First-principles data

Crystal, Symmetry, System, Functional, Small-strain shear modulus [GPa]
Mo, Im-3m, "in shear on (112) along [-1-11], other stresses relaxed", r2SCAN meta-GGA, 135